According to PBEsol+DMFT, MnFeAl (space group P4/nmm) has a max. long-lived d moment (PM state) of 1.011 μB, a largest instantaneous d-electron local moment of 2.034 μB and a quasiparticle mass enhancement of 2.111. At the PBEsol+DMFT level, a vanadium-on-Cr substitution in Sc2CrIr5B2 (space group P4/mbm) (substituted fraction x = 1/4) shows a max. long-lived d moment (PM state) of 3.295 μB and a largest instantaneous d-electron local moment of 3.554 μB. At the PBEsol+DMFT level, Co substituting for Pt (next to 1 Mn and 11 Pt) in MnPt8 (space group I4/mmm) (1 in 24) shows a max. long-lived d moment (PM state) of 3.992 μB and a largest instantaneous d-electron local moment of 4.095 μB. At the PBEsol+DMFT level, Fe2Mn (space group P-3m1) shows a max. long-lived d moment (PM state) of 1.536 μB and a largest instantaneous d-electron local moment of 2.480 μB.